First-principles data

O impurity in the Σ27 (115)/[1-10] symmetrical tilt grain boundary of fcc Cu, most stable site, one solute atom per 1.00 nm²
functional: DFT-r2SCAN
shortest O-Cu distance from the solute: 1.97 Å
Bader charge of the O solute: -1.14 e
Voronoi volume of the O solute: 8.4 Å³

H-terminated Si(111) except at the reaction site, reaction Br* + H* → HBr(g) (recombinative desorption) at two neighbouring top atoms (Ge-Br and Ge-H), 1.15 nm² cell
functional: HSE06-D3(BJ)//r2SCAN+rVV10
remark: not checked against measurements
reaction energy (to the separated products): 2.74 eV
reaction energy (to the adsorbed products, before desorption): 2.41 eV
desorption energy of the gaseous product: 0.33 eV

dimer-reconstructed Si(100)-(2×1) surface with each dimer atom capped by one H, etch step (*Si)2(*SiH)SiH + HF(g) + H2O(g) → (*Si)2(*SiH)SiF + H2(g) + H2O(g) (HF replacing H, with H2O as the proton's relay), 1.18 nm² cell
functional: r2SCAN+rVV10
lower bound on the transition state's imaginary frequency: 417 cm-1

H-elimination step cyclo[CCH(O)CH2CH2CHCHCH2CH2]* → cyclo[CCH(O)CH2CH2CCHCH2CH2]* + H* on an Ir(111) slab
functional: optB88-vdW//rev-vdW-DF2
remark: the same calculation in rev-vdW-DF2 missed its lab check
activation barrier from the adsorbed reactant: 0.06 eV

amorphous Al2O3 film surface with an areal OH density of 7.2/nm², reaction C6H5S* + H* → PhSH at a full inhibitor layer of benzenethiol (bound by PhSH + OH* → C6H5S* + H2O; 2.7 per nm²), 1.11 nm² cell
functional: r2SCAN+rVV10
remark: this method missed its lab check on layers' densities and losses; one patch of a glass that a learned potential made; other bonds change too; the reference surface relaxed to a lower form; the slab has a lower form
reaction energy (to the separated products): 0.65 eV
desorption energy of the gaseous product: 0.78 eV

aq. H2O2 oxidation of Ge(SiH3)F2-SiH3 (Ge-Si bond, SiGe cluster model), 3 further explicit waters, etchant at 1 mol/L, multistep oxidation
functional: ωB97M-V/C-PCM//B3LYP-D4
remark: this method missed its lab check
Gibbs energy of the reactant complex relative to the separated reactants (25 °C): 20.1 kJ/mol
Gibbs energy of the first transition state relative to the separated reactants (Si-O forms, Ge-Si breaks and H transfer, 25 °C): 60.2 kJ/mol
Gibbs energy of the intermediate relative to the separated reactants (with the bond broken and nothing in its place, 25 °C): 36.4 kJ/mol
Gibbs energy of the second transition state relative to the separated reactants (Ge-O forms, O-O breaks and H transfer, 25 °C): 80.1 kJ/mol

K adatom on free-standing tetravacancy graphene (missing one C and its 3 nearest neighbours), at the transition state for passing through
functional: r2SCAN+rVV10
distance from the sheet's mid-plane: 0.00 Å
Bader charge of K: 0.76 e
shortest K-C distance: 2.39 Å
deformation energy of the sheet: 0.73 eV

InGaZnO4 (space group P2/m), Tc on Ga's site, Ga and Zn ordered in rows, charge +2, spin 1, about Cs symmetry, nucleus: In with 6 O at 2.13 to 2.26 Å, 3.67 Å from the atom with the most spin, mean of 2 alike
functional: DD-PBE0 on HSE06 geometries
remark: the isotropic part lacks core polarization
isotropic ¹¹⁵In hyperfine coupling a: 14.4 MHz
axial ¹¹⁵In hyperfine coupling b (A∥ = a + 2b): 1.87 MHz

a free-standing (100) film of 8 cation layers cut from tetragonal (P42/nmc) ZrO2, indexed on a 3.6 × 3.6 × 5.2 Å cell, with 3 H2O taken up on each face per 37 Å² cell
functional: PBEsol on r2SCAN+rVV10 geometries
remark: not checked against measurements
energy relative to the bulk monoclinic (P21/c) phase and free H2O at 0 K: 2.6 meV per cation
energy of the crystal that it was cut from relative to the bulk monoclinic (P21/c) phase: 78.7 meV per cation

GaAs (space group F-43m), interstitial H at the intrinsic stacking fault on (111), charge +1
functional: PBEsol on rescaled r2SCAN geometries (VASP)
remark: not checked against measurements; uncertain by about 0.005 eV from the potential step across the fault
segregation energy (on the lowest site in the fault, negative if bound, from the side of the polar fault on which the guest's energy is lower): -0.054 eV

HCl(a) → Cl(a) + H(a) on the Rh(111) surface predosed with iodine to a coverage of 6.0 atoms/nm², 1.01 nm² cell
functional: rev-vdW-DF2
remark: not checked against measurements
reaction energy (each species adsorbed separately): -0.64 eV

the reaction MoCp2* + O* → Mo(Cp)* + cyclo[CH(O)CHCHCHCH]* on Mo(111)
functional: harmonic transition-state theory on RPBE//rev-vdW-DF2
remark: only an estimate, as no saddle converged
log10 of the forward rate constant in s⁻¹ (200 °C, per site at unit coverages): -10.8
log10 of the forward rate constant in s⁻¹ (300 °C, per site at unit coverages): -6.7
log10 of the forward rate constant in s⁻¹ (400 °C, per site at unit coverages): -3.8
log10 of the backward rate constant in s⁻¹ (300 °C, per site at unit coverages): -4.7

tungsten silicide (WSi2) (space group I4/mmm), substrate-free layer, 1.17 nm thick, parallel to the (001) plane, 9 atomic layers, both faces Si-terminated and cut 1.29 Å above the next W layer, 300 K, current along [110]
functional: DFT-r2SCAN
remark: not checked against measurements
ballistic conductance per width: 4.88 G₀/nm
ballistic conductance per cross-sectional area: 0.323 ×10¹⁵ S/m²
ratio to the bulk's ballistic conductance per area: 2.46
ratio to the bulk's conductivity (at the same constant relaxation time): 1.67

W(110)/m-HfO2(010)/W(110) MIM structure with 5.6 added oxygen atoms per nm², O atom (bonded to 4 Hf at 2.12 to 2.25 Å; 4.4 Å into the monoclinic HfO2(010) from the electrode's outer plane) in a stack
functional: PBEsol ΔSCF on r2SCAN geometries
remark: atoms' shifts narrowly missed their lab check; one small model of the interface; the shift's zero is unsure by a few tenths of an eV
core-level O 1s binding-energy shift (relative to the mean line 3 to 5.5 Å from the metal in the monoclinic HfO2(010)): 0.36 eV
initial-state part of the O 1s shift (relative to the mean line 3 to 5.5 Å from the metal in the monoclinic HfO2(010)): 0.35 eV
final-state (screening) part of the O 1s shift (relative to the mean line 3 to 5.5 Å from the metal in the monoclinic HfO2(010)): 0.01 eV

platinum monosilicide (PtSi) (space group Pnma), freestanding [100]-oriented nanowire, 0.64 nm in diameter,, 12 atoms per repeat, as Pt6Si6
functional: PBEsol on rescaled r2SCAN geometries
remark: partly reconstructed from the ideal cut
density of states at the Fermi level (broadened, with the Fermi level inside its gap): 0.0061 states/(eV atom)

α-cristobalite SiO2 (101) with a trimethylsiloxy grafting density of 2.4 nm⁻² and a surface OH density of 2.4 nm⁻², O atom (in C3H6O2; bonded to H and C) of reacted EtCOOH (turned into C4H9O2 (with CH3 from the slab, on Si)), coverage 0.61 per nm²
functional: PBEsol ΔSCF on r2SCAN+rVV10 geometries
remark: its lab check passed, but had no case like this; one of several forms of this termination; other products may be lower
core-level O 1s binding energy (from the vacuum level of the adsorbate-free surface, calibrated to one measured line): 537.62 eV
core-level O 1s binding-energy shift (relative to the substrate's own line): 0.39 eV

amorphous In-Zn-O with In:Zn = 1:3, O atom (bonded to 2 In and 2 Zn at 1.92 to 2.17 Å), defect-free, quenched sample 2
functional: HSE06 on r2SCAN geometries
remark: such values missed their lab check; a learned potential made the glass
quadrupole coupling C_Q of ¹⁷O: -2.25 MHz

4H-carborundum, B-H pair (B_Si–H_i), 4H polytype, charge -1, spin 1/2, on the hexagonal site of Si, about C3v symmetry, nucleus: Si with 4 C at 1.88 to 1.89 Å, 4.77 Å from the atom with the most spin, mean of 3 alike
functional: DFT-HSE06
remark: the isotropic part lacks core polarization
isotropic ²⁹Si hyperfine coupling a: -9.88 MHz
axial ²⁹Si hyperfine coupling b (A∥ = a + 2b): 0.10 MHz

amorphous In-Zn-O with In:Zn = 5:1, In atom (bonded to 6 O; to 5 O without the defect; 2.99 Å from the defect) at interstitial H (charge -1; as a hydroxyl; nearest metals In at 2.4 Å, In at 2.6 Å, In at 2.6 Å, In at 2.9 Å and In at 3.0 Å)
functional: DFT-r2SCAN
remark: not checked against measurements; a learned potential made the glass; it may ionize in a larger cell; metals trap two of the electrons, and in HSE06 such forms are almost never as stable as charge +1; includes a lasting rearrangement of the glass; without the cell's charged background, about 0.2 eV higher per unit of positive charge; with the core hole its sign may differ
initial-state In 1s binding-energy shift (relative to its element's mean in the defect-free film): -0.05 eV
initial-state In 1s binding-energy shift (relative to the same atom without the defect): -0.32 eV

ZrO2:(Gd,F) in the polar Pca2₁ phase, 6.25% cation-site Gd and 3.12% anion-site F, stress-free, one quasi-random Zr30Gd2O62F2 cell
functional: r2SCAN+rVV10
effective coordination number of F: 2.9
mean bond length of F: 2.230 Å

gaseous MnI, name: manganese monoiodide
functional: ωB97M-V without VV10//ωB97X-D3(BJ)
dipole moment: 2.87 D

gas-phase fragmentation of the TiOBr⁻ anion to TiO⁻ and atomic bromine
functional: ωB97M-V//ωB97X-D3(BJ)
remark: not checked against measurements
dissociation energy at 0 K: 4.26 eV

neutral Ne atom interacting with a neutral Ir atom in vacuum, lowest electronic state found, head-on collision, by centre-of-mass energy
functional: scalar-relativistic MP2
remark: not checked against measurements; lacks spin-orbit coupling, which matters here; less sure, as one determinant describes the pair poorly
distance of closest approach (at 1 eV): 2.085 Å
distance of closest approach (at 100 eV): 0.962 Å

wurtzite ZnO with Mg on 66.7% of the cation sites, (0001) film at +2% biaxial strain, one quasi-random Mg32Zn16O48 cell, uniform polarization reversal through the layered hexagonal structure
functional: r2SCAN+rVV10
remark: not checked against measurements
switching barrier: 29.7 meV per formula unit
energy of the reversed state relative to the start, with the dopants left in place: -0.2 meV per formula unit

neutral Ga atom interacting with a neutral Hg atom in vacuum, lowest electronic state found, head-on collision, by centre-of-mass energy
functional: scalar-relativistic LDA
remark: not checked against measurements
distance of closest approach (at 1000 eV): 0.676 Å
distance of closest approach (at 3000 eV): 0.4989 Å

OH on P's site in free-standing monolayer phosphorene
functional: r2SCAN+rVV10
most stable charge with Fermi level in mid gap: 0.00 e

electron-induced dipolar dissociation of gaseous C2H3F into F⁻ and C2H3⁺, parent molecule: fluoroethylene
functional: B2GP-PLYP-D3(BJ)//ωB97X-D3(BJ)
remark: not checked against measurements
thermochemical threshold energy at 0 K: 10.47 eV

amorphous TiO2 substrate (OH density 4.1/nm²) after the Ru(tmm)(CO)3 precursor chemisorbs on O-H* without ligand loss to give O-Ru(CO)3(tmm·H)*, reaction Ru(CO)3(tmm·H)* + H2 → RuH(CO)3(tmm·H)* + H* (with that H on an atom that held the fragment, and then RuC7H8O3 leaves to the gas), 1.46 nm² cell
functional: r2SCAN+rVV10
remark: not checked against measurements; one patch of a glass that a learned potential made
reaction energy (from the separated reactants to the adsorbed products): -0.38 eV
reaction energy (from the separated reactants to the separated products): 0.50 eV
desorption energy of the gaseous product: 0.88 eV

clean Sc2O3(111) surface of the bixbyite phase, reaction Sc* + HCOOH(g) → Sc(HCOO)* + H* (on O) at a top Sc atom (originally bonded to 5 O), 1.67 nm² cell
functional: RPBE//r2SCAN+rVV10
remark: not checked against measurements; a state may be metastable
reaction energy of the ligand's uptake: -1.42 eV

bixbyite diindium trioxide, vacancy-vacancy pair (VO–VO), in its lowest form at each charge
functional: DFT-HSE06
remark: the pair may not be bound; not checked against measurements
lowest principal value of the elastic dipole (positive if it expands the crystal) (charge +4, Fermi level at the valence band top): 6.6 eV
middle principal value of the elastic dipole (positive if it expands the crystal) (charge +4, Fermi level at the valence band top): 11.7 eV
highest principal value of the elastic dipole (positive if it expands the crystal) (charge +4, Fermi level at the valence band top): 15.6 eV

the transition state of the gas-phase reaction SiCl(CH3)3 + Si(OH)(CH3)(OSiH3)2 → Si(CH3)(OSiH3)2(OSi(CH3)3) + HCl, singlet path; second reactant: a molecular model of a silanol beside a methyl; surface modeled: a low-k organosilicate
functional: ωB97X-D3(BJ)
magnitude of the imaginary frequency: 156 cm-1
total Hirshfeld charge on the first reactant's atoms: -0.15 e

gas-phase reaction Hf(CH3)2Cp2 + Si(O)(OSiH3)2 → Hf(OSi(OSiH3)2(cyclo[CHCHCHCHCH]))(CH3)2Cp, second reactant: a molecular model of a silanone, which is an Si=O; surface modeled: silica
functional: ωB97M-V//ωB97X-D3(BJ)
remark: not checked against measurements
activation enthalpy at 298 K (from separated reactants, singlet path): -18.8 kJ/mol